At the r2SCAN+rVV10 level, a (0 0 1)-oriented surface of bismuth disulfide (space group #12) shows a surface energy γ of 0.3 J/m².
At the r2SCAN+rVV10 level, a (1 0 2)-oriented surface of BaCdAsF (space group #129) shows a surface energy γ of 0.6 J/m².
At the r2SCAN meta-GGA level, the (10-12) surface of LaAu2 (space group P6/mmm) shows a surface energy γ of 0.9 J/m².
According to r2SCAN meta-GGA, a (1 0 0)-oriented surface of La₃ZnN (space group #62) has a surface energy γ of 0.9 J/m².
According to r2SCAN meta-GGA, the (211) surface of Ag2MgGeS4 (space group I-4) has a surface energy γ of 0.5 J/m².
According to r2SCAN+rVV10, a (0001)-oriented surface of Rb₂Zn₃F₈ (space group #166) has a surface energy γ of 0.3 J/m².
According to r2SCAN+U, the (0001) surface of NiTiTeO6 (space group P-31c) has a surface energy γ of 0.7 J/m².
According to r2SCAN+rVV10, a (3 2 1)-oriented surface of CsCl-type ThBi has a surface energy γ of 0.9 J/m².
At the r2SCAN meta-GGA level, a (2 1 0)-oriented surface of LuOsB₂ (space group #62) shows a surface energy γ of 2.3 J/m².
At the r2SCAN meta-GGA level, a (0 0 1)-oriented surface of Hf₃PdN (space group #63) shows a surface energy γ of 2.2 J/m².
At the r2SCAN meta-GGA level, a (0 1 0)-oriented surface of Cs₂SiB₄O₉ (space group #5) (remark: may be polar) shows a surface energy γ of 0.8 J/m².
At the r2SCAN meta-GGA level, a (0 0 1)-oriented surface of Ta₂Au (space group #136) shows a surface energy γ of 2.4 J/m².